[scalar-relativistic Hartree-Fock] isolated neutral Sc–I atom pair, lowest electronic state found, head-on collision, by centre-of-mass energy (remark: not checked against measurements): distance of closest approach (at 1 eV) = 2.114 Å, distance of closest approach (at 3 eV) = 2.006 Å, distance of closest approach (at 10 eV) = 1.792 Å, distance of closest approach (at 30 eV) = 1.514 Å, distance of closest approach (at 100 eV) = 1.172 Å, distance of closest approach (at 300 eV) = 0.878 Å
[scalar-relativistic ωB97M-V] isolated neutral Al–Ru atom pair, lowest electronic state found, head-on collision, by centre-of-mass energy (remark: not checked against measurements): distance of closest approach (at 1 eV) = 1.689 Å, distance of closest approach (at 3 eV) = 1.611 Å, distance of closest approach (at 10 eV) = 1.450 Å, distance of closest approach (at 30 eV) = 1.243 Å, distance of closest approach (at 100 eV) = 0.989 Å, distance of closest approach (at 300 eV) = 0.748 Å
[scalar-relativistic MP2] isolated neutral Sr–Pd atom pair, lowest electronic state found, head-on collision, by centre-of-mass energy (remark: not checked against measurements): distance of closest approach (at 3000 eV) = 0.4748 Å
[scalar-relativistic ωB97M-V] an isolated pair of neutral O and F atoms, lowest electronic state found, head-on collision, by centre-of-mass energy (remark: not checked against measurements; the basis may hold a barely bound electron too tightly): distance of closest approach (at 30 eV) = 0.765 Å
[scalar-relativistic Hartree-Fock] isolated neutral Mg–Al atom pair, lowest electronic state found, head-on collision, by centre-of-mass energy (remark: not checked against measurements): distance of closest approach (at 1000 eV) = 0.3562 Å, distance of closest approach (at 3000 eV) = 0.2189 Å
[scalar-relativistic LDA] isolated neutral Se–Lu atom pair, lowest electronic state found, head-on collision, by centre-of-mass energy (remark: not checked against measurements): distance of closest approach (at 1 eV) = 1.783 Å, distance of closest approach (at 3 eV) = 1.729 Å, distance of closest approach (at 10 eV) = 1.600 Å, distance of closest approach (at 30 eV) = 1.401 Å, distance of closest approach (at 100 eV) = 1.135 Å, distance of closest approach (at 300 eV) = 0.898 Å
[scalar-relativistic MP2] an isolated pair of neutral Be and Ga atoms, lowest electronic state found, head-on collision, by centre-of-mass energy (remark: not checked against measurements): distance of closest approach (at 1000 eV) = 0.3024 Å, distance of closest approach (at 3000 eV) = 0.1835 Å
[scalar-relativistic LDA] Mg–Mg pair (neutral atoms, isolated), lowest electronic state found, head-on collision, by centre-of-mass energy (remark: not checked against measurements): distance of closest approach (at 1000 eV) = 0.3452 Å, distance of closest approach (at 3000 eV) = 0.2112 Å
[scalar-relativistic Hartree-Fock] isolated neutral Be–C atom pair, lowest electronic state found, head-on collision, by centre-of-mass energy (remark: not checked against measurements): distance of closest approach (at 1000 eV) = 0.1588 Å, distance of closest approach (at 3000 eV) = 0.0755 Å
[scalar-relativistic Hartree-Fock] isolated neutral Sc–Nb atom pair, lowest electronic state found, head-on collision, by centre-of-mass energy (remark: not checked against measurements): distance of closest approach (at 3 eV) = 1.973 Å, distance of closest approach (at 10 eV) = 1.606 Å, distance of closest approach (at 30 eV) = 1.337 Å, distance of closest approach (at 100 eV) = 1.051 Å, distance of closest approach (at 300 eV) = 0.811 Å, distance of closest approach (at 1000 eV) = 0.574 Å
[scalar-relativistic ωB97M-V] isolated neutral P–Sb atom pair, lowest electronic state found, head-on collision, by centre-of-mass energy (remark: not checked against measurements): distance of closest approach (at 1 eV) = 1.750 Å, distance of closest approach (at 3 eV) = 1.689 Å, distance of closest approach (at 10 eV) = 1.552 Å, distance of closest approach (at 30 eV) = 1.345 Å, distance of closest approach (at 100 eV) = 1.054 Å, distance of closest approach (at 300 eV) = 0.806 Å
[scalar-relativistic Hartree-Fock] isolated neutral B–P atom pair, lowest electronic state found, head-on collision, by centre-of-mass energy (remark: not checked against measurements): distance of closest approach (at 1 eV) = 1.399 Å, distance of closest approach (at 3 eV) = 1.328 Å, distance of closest approach (at 10 eV) = 1.166 Å, distance of closest approach (at 30 eV) = 0.951 Å, distance of closest approach (at 100 eV) = 0.663 Å, distance of closest approach (at 300 eV) = 0.4542 Å
[scalar-relativistic PBE0] isolated neutral Te–Pb atom pair, lowest electronic state found, head-on collision, by centre-of-mass energy (remark: not checked against measurements; lacks spin-orbit coupling, which matters here): distance of closest approach (at 1 eV) = 2.035 Å, distance of closest approach (at 3 eV) = 1.964 Å, distance of closest approach (at 10 eV) = 1.805 Å, distance of closest approach (at 30 eV) = 1.584 Å, distance of closest approach (at 100 eV) = 1.301 Å
[scalar-relativistic Hartree-Fock] isolated neutral Se–La atom pair, lowest electronic state found, head-on collision, by centre-of-mass energy (remark: not checked against measurements): distance of closest approach (at 1 eV) = 2.027 Å, distance of closest approach (at 3 eV) = 1.948 Å, distance of closest approach (at 10 eV) = 1.776 Å, distance of closest approach (at 30 eV) = 1.540 Å, distance of closest approach (at 100 eV) = 1.226 Å, distance of closest approach (at 300 eV) = 0.940 Å
[scalar-relativistic CCSD(T)] Y–Y pair (neutral atoms, isolated), lowest electronic state found, head-on collision, by centre-of-mass energy (remark: not checked against measurements): distance of closest approach (at 1000 eV) = 0.644 Å
[scalar-relativistic PBE0] isolated neutral Lu–W atom pair, lowest electronic state found, head-on collision, by centre-of-mass energy (remark: not checked against measurements; lacks spin-orbit coupling, which matters here): distance of closest approach (at 1 eV) = 1.920 Å, distance of closest approach (at 3 eV) = 1.816 Å, distance of closest approach (at 10 eV) = 1.637 Å, distance of closest approach (at 30 eV) = 1.432 Å, distance of closest approach (at 100 eV) = 1.188 Å
[scalar-relativistic ωB97M-V] isolated neutral N–Y atom pair, lowest electronic state found, head-on collision, by centre-of-mass energy (remark: not checked against measurements): distance of closest approach (at 1 eV) = 1.361 Å, distance of closest approach (at 3 eV) = 1.311 Å, distance of closest approach (at 10 eV) = 1.196 Å, distance of closest approach (at 30 eV) = 1.038 Å, distance of closest approach (at 100 eV) = 0.831 Å, distance of closest approach (at 300 eV) = 0.626 Å
[scalar-relativistic r²SCAN] isolated neutral Kr–Tl atom pair, lowest electronic state found, head-on collision, by centre-of-mass energy (remark: not checked against measurements; lacks spin-orbit coupling, which matters here): distance of closest approach (at 1 eV) = 2.531 Å, distance of closest approach (at 3 eV) = 2.226 Å, distance of closest approach (at 10 eV) = 1.872 Å, distance of closest approach (at 30 eV) = 1.555 Å, distance of closest approach (at 100 eV) = 1.231 Å
[scalar-relativistic CCSD(T)] an isolated pair of neutral Tc and Hf atoms, lowest electronic state found, head-on collision, by centre-of-mass energy (remark: not checked against measurements; lacks spin-orbit coupling, which matters here; less sure, as one determinant describes the pair poorly): distance of closest approach (at 1 eV) = 1.669 Å, distance of closest approach (at 3 eV) = 1.620 Å, distance of closest approach (at 10 eV) = 1.509 Å, distance of closest approach (at 30 eV) = 1.354 Å
[scalar-relativistic CCSD(T)] an isolated pair of neutral K and As atoms, lowest electronic state found, head-on collision, by centre-of-mass energy (remark: not checked against measurements): distance of closest approach (at 1000 eV) = 0.527 Å
[scalar-relativistic MP2] isolated neutral Ti–Fe atom pair, lowest electronic state found, head-on collision, by centre-of-mass energy (remark: not checked against measurements): distance of closest approach (at 100 eV) = 0.868 Å, distance of closest approach (at 300 eV) = 0.686 Å, distance of closest approach (at 1000 eV) = 0.507 Å, distance of closest approach (at 3000 eV) = 0.341 Å
[scalar-relativistic MP2] isolated neutral Nb–Ba atom pair, lowest electronic state found, head-on collision, by centre-of-mass energy (remark: not checked against measurements; less sure, as one determinant describes the pair poorly): distance of closest approach (at 1000 eV) = 0.712 Å
[scalar-relativistic LDA] isolated neutral Be–Mn atom pair, lowest electronic state found, head-on collision, by centre-of-mass energy (remark: not checked against measurements): distance of closest approach (at 1000 eV) = 0.2872 Å, distance of closest approach (at 3000 eV) = 0.1707 Å
[scalar-relativistic ωB97M-V] isolated neutral O–Zn atom pair, lowest electronic state found, head-on collision, by centre-of-mass energy (remark: not checked against measurements): distance of closest approach (at 1000 eV) = 0.3898 Å, distance of closest approach (at 3000 eV) = 0.2464 Å
[scalar-relativistic MP2] an isolated pair of neutral Co and Br atoms, lowest electronic state found, head-on collision, by centre-of-mass energy (remark: not checked against measurements): distance of closest approach (at 1 eV) = 1.656 Å, distance of closest approach (at 3 eV) = 1.587 Å, distance of closest approach (at 10 eV) = 1.442 Å, distance of closest approach (at 30 eV) = 1.243 Å, distance of closest approach (at 100 eV) = 0.998 Å, distance of closest approach (at 300 eV) = 0.793 Å
[scalar-relativistic CCSD(T)] isolated neutral Li–Ag atom pair, lowest electronic state found, head-on collision, by centre-of-mass energy (remark: not checked against measurements): distance of closest approach (at 1 eV) = 1.570 Å, distance of closest approach (at 3 eV) = 1.437 Å, distance of closest approach (at 10 eV) = 1.210 Å, distance of closest approach (at 30 eV) = 0.977 Å, distance of closest approach (at 100 eV) = 0.720 Å, distance of closest approach (at 300 eV) = 0.505 Å
[scalar-relativistic MP2] isolated neutral Rh–Xe atom pair, lowest electronic state found, head-on collision, by centre-of-mass energy (remark: not checked against measurements): distance of closest approach (at 1 eV) = 2.061 Å, distance of closest approach (at 3 eV) = 1.939 Å, distance of closest approach (at 10 eV) = 1.736 Å, distance of closest approach (at 30 eV) = 1.499 Å, distance of closest approach (at 100 eV) = 1.228 Å, distance of closest approach (at 300 eV) = 0.981 Å
[scalar-relativistic ωB97M-V] isolated neutral Ca–Zn atom pair, lowest electronic state found, head-on collision, by centre-of-mass energy (remark: not checked against measurements): distance of closest approach (at 1 eV) = 2.539 Å, distance of closest approach (at 3 eV) = 2.125 Å, distance of closest approach (at 10 eV) = 1.623 Å, distance of closest approach (at 30 eV) = 1.275 Å, distance of closest approach (at 100 eV) = 0.969 Å, distance of closest approach (at 300 eV) = 0.722 Å
[scalar-relativistic Hartree-Fock] isolated neutral Li–Xe atom pair, lowest electronic state found, head-on collision, by centre-of-mass energy (remark: not checked against measurements): distance of closest approach (at 1000 eV) = 0.3432 Å, distance of closest approach (at 3000 eV) = 0.2081 Å
[scalar-relativistic MP2] isolated neutral Ru–Te atom pair, lowest electronic state found, head-on collision, by centre-of-mass energy (remark: not checked against measurements): distance of closest approach (at 1 eV) = 1.878 Å, distance of closest approach (at 3 eV) = 1.806 Å, distance of closest approach (at 30 eV) = 1.475 Å, distance of closest approach (at 100 eV) = 1.221 Å
[scalar-relativistic MP2] an isolated pair of neutral Ti and Nb atoms, lowest electronic state found, head-on collision, by centre-of-mass energy (remark: not checked against measurements; less sure, as one determinant describes the pair poorly): distance of closest approach (at 300 eV) = 0.801 Å
[scalar-relativistic Hartree-Fock] an isolated pair of neutral Ca and Cr atoms, lowest electronic state found, head-on collision, by centre-of-mass energy (remark: not checked against measurements): distance of closest approach (at 1000 eV) = 0.490 Å, distance of closest approach (at 3000 eV) = 0.3277 Å